Computed values

At the r²SCAN level, a sheet of WMo3S8 (Pm) (2 layers) (remark: doubtful) shows a CBM depth below vacuum of 4.1 eV. At the GGA-PBEsol level, the Sn₃Ge₂Si(112̄0) surface (P3m1) (8.6 Å film, hydrogen-capped) shows a CBM depth below vacuum of 3.8 eV. According to HSE, the TiSiC₂(112̄0) surface (P3m1) (9.7 Å film) has a CBM depth below vacuum of 2.9 eV. At the GGA-PBE level, the zinc-blende SnC(110) surface (7.2 Å film, hydrogen-capped) shows a CBM depth below vacuum of 2.6 eV.